- amorphous HfO2 with 6.7 OH per nm², carrying the product of O-H* + Mo(NtBu)2(NMe2)2 → O-Mo(NtBu)2(NMe2)* + HNMe2, reaction Mo(NtBu)2(NMe2)* + H2 → MoH(NtBu)2* + HNMe2, 2.39 nm² cell: rev-vdW-DF2//r²SCAN+rVV10 (remark: not checked against measurements; one patch of a glass that a learned potential made) saddle-point energy relative to the isolated reactants 1.29 eV, reaction energy to the adsorbed products, relative to the separated reactants 0.02 eV, ΔEr for non-interacting reactants going to non-interacting products 0.86 eV, desorption energy of the gaseous by-product 0.84 eV
- non-crystalline SiO2 with 4.1 surface OH groups per square nanometer, reaction O-H* + Ni(dmap)2 → O-Ni(dmap)* + Hdmap (Ni(dmap)2 = bis(1-dimethylamino-2-propoxo)nickel), 1.45 nm² supercell: r²SCAN+rVV10 (remark: one patch of a glass that a learned potential made; the slab has a lower form) interatomic distance across the newly formed Ni–O bond in the relaxed product 1.79 angstrom
- bare Cu(100) slab, reaction Hf(NMe2)4 → C8H23HfN4* + H* (by C-H scission; Hf(NMe2)4 = tetrakis(dimethylamido)hafnium) at a full inhibitor layer of butanethiol (bound by BuSH → C4H9S* + ½ H2; 5.9 per nm²), less one molecule per cell,, surface cell area 1.01 nm², p = 10 Pa: transition-state theory on optB88-vdW//r²SCAN+rVV10 (remark: not checked against measurements; a higher saddle may lie on the way; a product has no bond to the surface, and might desorb; the reference layer relaxed to a lower form; with estimated vibrations) log kb (base 10, backward reaction, s⁻¹) at 250 °C -3.2
- bare W(110) slab, reaction MoO2Cl2 → MoO2Cl2* (between the inhibitors) at a full inhibitor layer of ethanol (bound by EtOH → C2H5O* + ½ H2; 6.7 per nm²), less one molecule per cell,, surface cell area 1.48 nm², p = 10 Pa: transition-state theory on rev-vdW-DF2//r²SCAN+rVV10 (remark: not checked against measurements; from a constrained structure, not a true saddle; the adsorbed precursor is ionized, so this holds only at about one per cell; the inhibitors move aside, over an unknown barrier; the reference layer relaxed to a lower form; the top may be a constrained point on the way into the layer; with estimated vibrations) log10[k(400 °C)/s⁻¹] for the adsorbed precursor state reacting 7.5
- non-crystalline Al2O3 with 7.2 surface OH groups per square nanometer, reaction O-H* + InCp → O-In* + CpH (InCp = (cyclopentadienyl)indium) at a full inhibitor layer of aniline (bound by aniline + OH* → C6H6N* + H2O; 4.5 per nm²), less one molecule per cell,, 1.11 nm² supercell: r²SCAN+rVV10 (remark: one patch of a glass that a learned potential made; the slab has a lower form) r‡(H–C) for the reacting atoms 1.47 angstrom, r‡(In–O) for the reacting atoms 3.20 angstrom, r‡(O–H) for the reacting atoms 1.18 angstrom, reacting In-C distance at the transition state, shortest of 5 2.75 angstrom, longest of the 5 reacting In–C distances at the transition state 3.01 angstrom
- clean (100)-oriented TiN surface, reaction [C6H6N]* + Ru(chd)(CO)3 → [C6H6N]Ru(chd)(CO)2* + CO (Ru(chd)(CO)3 = tricarbonyl(1,3-cyclohexadiene)ruthenium) at a full inhibitor layer of aniline (bound by aniline → C6H6N* + ½ H2; 4.5 per nm²), surface cell area 1.78 nm², p = 10 Pa: transition-state theory on r²SCAN+rVV10 (remark: not checked against measurements; from a constrained structure, not a true saddle; the final products' energy is unknown; with estimated vibrations) log10 of the net turnover frequency in s⁻¹ at 150 °C, neglecting competing reactions -54.0, log10 of the net turnover frequency in s⁻¹ at 250 °C, neglecting competing reactions -44.2, log10 of the net turnover frequency in s⁻¹ at 350 °C, neglecting competing reactions -37.5
- bare Ru(0001), reaction C3H8N* + H2O → NMe3 + OH* at a full inhibitor layer of trimethylamine (bound by NMe3 → C3H8N* + ½ H2; 3.2 per nm²), 1.57 nm² cell, gas at 10 Pa: transition-state theory on optB88-vdW//r²SCAN+rVV10 (remark: r2SCAN+rVV10 missed its lab check on layers' densities and losses; includes a rearrangement of the surface) Arrhenius Ea of the reaction from the adsorbed state at 250 °C 0.86 eV, log10[k(250 °C)/s⁻¹] for the adsorbed precursor state reacting 3.5
- Si(100)-(2×1), with one NH2 and one H on each dimer, and every NH2 on the same side of the row, tricarbonyl(2,3-dimethylbutadiene)ruthenium adsorbed, 1.18 nm² cell: transition-state theory on ωB97M-V//r²SCAN+rVV10 (remark: not checked against measurements) Arrhenius activation energy of molecular desorption at 250 °C 0.55 eV, common logarithm of k_des in s⁻¹ for the molecularly adsorbed species leaving intact at 150 °C 11.2, common logarithm of k_des in s⁻¹ for the molecularly adsorbed species leaving intact at 250 °C 12.5
- clean (110)-oriented NiAl surface, reaction MoO2Cl2 → MoOCl2* + O* at a full inhibitor layer of aniline (bound by aniline → C6H6N* + ½ H2; 4.3 per nm²), 0.92 nm² supercell: optB88-vdW//r²SCAN+rVV10 (remark: not checked against measurements; from a constrained structure, not a true saddle; the inhibitors move aside, over an unknown barrier; the top may be a constrained point on the way into the layer) saddle-point energy relative to the isolated reactants 0.86 eV, shift of the transition-state energy by the inhibitor, inhibited less uninhibited surface, each at its best site 2.66 eV
- amorphous Si3N4 with 4.3×10¹⁴ cm⁻² NH2 and 4.3×10¹⁴ cm⁻² NH, reaction N-H* + Ru(EtCp)2 → N-Ru(EtCp)* + EtCpH (Ru(EtCp)2 = bis(ethylcyclopentadienyl)ruthenium) at a full inhibitor layer of (3-aminopropyl)triethoxysilane (bound by APTES → SiC9H22NO3* + H*; 1.7 per nm²), less one molecule per cell,, surface cell area 1.16 nm², p = 10 Pa: transition-state theory on ωB97M-V//r²SCAN+rVV10 (remark: not checked against measurements; an unconfirmed saddle; its edge-sharing tetrahedra may be unusually reactive; one patch of a glass that a learned potential made; the separated products may be too high; the slab has a lower form; with estimated vibrations) log10 of the net turnover frequency in s⁻¹ at 150 °C, neglecting competing reactions -22.3, log10 of the net turnover frequency in s⁻¹ at 250 °C, neglecting competing reactions -17.3, log10 of the net turnover frequency in s⁻¹ at 350 °C, neglecting competing reactions -14.7
- distorted cubic TaN(100), bare, pentakis(dimethylamido)tantalum adsorbed on a full inhibitor layer of acetic acid (bound by AcOH → C2H3O2* + ½ H2; 5.2 per nm²), less one molecule per cell,, 1.54 nm² supercell: r²SCAN+rVV10 (remark: the ideal slab's distortion is peculiar to this cell) closest approach of the molecule's H to any surface Ta atom 2.75 angstrom, z-position of the precursor Ta relative to the top heavy atom of the undisturbed layer 1.9 angstrom, Bader net charge of the adsorbate 0.00 e
- wz-CoO(0001) with 5.7 bridging OH nm⁻², as a model of the native oxide on cobalt, reaction MoO2Cl2 → MoO2Cl2* (between the inhibitors) at a full inhibitor layer of 3-hexyne (bound by hexyne + H* → C6H11*; 2.8 per nm²), less one molecule per cell,, 1.40 nm² supercell: HSE06-D3(BJ)//r²SCAN+rVV10 (remark: not checked against measurements; a lower path may exist; a surface atom is drawn up, over an unknown barrier; the reference layer relaxed to a lower form; the top may be a constrained point on the way into the layer) saddle-point energy relative to the isolated reactants -0.33 eV, activation energy from the adsorbed state 1.73 eV
- NiSi(010) (bare, space group Pnma, shortest axis b), tricarbonyl(trimethylenemethane)ruthenium adsorbed on a full inhibitor layer of butanethiol (bound by BuSH → C4H9S* + H*; 4.4 per nm²), surface cell area 1.13 nm², p = 10 Pa: transition-state theory on rev-vdW-DF2//r²SCAN+rVV10 (remark: not checked against measurements; the slab has a lower form; with estimated vibrations) log10 of the equilibrium fractional coverage by the intact molecule at 250 °C, ignoring reactions -9.8
- amorphous WO3 with 4.1 OH per nm² (a model of tungsten's native oxide), reaction MoCl5 → MoCl4* + Cl* at a full inhibitor layer of ethanol (bound by EtOH + OH* → C2H5O* + H2O; 3.4 per nm²), less one molecule per cell,, 1.46 nm² cell: rev-vdW-DF2//r²SCAN+rVV10 (remark: not checked against measurements; one patch of a glass that a learned potential made) reaction energy to the adsorbed products, relative to the separated reactants -0.87 eV
- product state of O-H* + Mo(PhEt)2 → O-Mo(PhEt)(PhEt·H)* on a-TiO2 at 4.1 OH nm⁻², reaction Mo(PhEt)(PhEt·H)* + H2 → MoH(PhEt)* + PhEt·H2, 1.46 nm² supercell: HSE06-D3(BJ)//r²SCAN+rVV10 (remark: not checked against measurements; one patch of a glass that a learned potential made; other bonds change too; the precursor's own reaction is doubtful) reaction energy to the adsorbed products, relative to the separated reactants 0.43 eV, ΔEr for non-interacting reactants going to non-interacting products 1.38 eV, desorption energy of the gaseous by-product 0.95 eV
- amorphous MoO3 with 4.1 OH per nm² (a model of molybdenum's native oxide), tricarbonyl(trimethylenemethane)ruthenium adsorbed on a full inhibitor layer of ethanol (bound by EtOH + OH* → C2H5O* + H2O; 3.4 per nm²), 1.46 nm² cell: rev-vdW-DF2//r²SCAN+rVV10 (remark: not checked against measurements; one patch of a glass that a learned potential made) ΔE_ads for the molecularly adsorbed state (negative = stable) -0.57 eV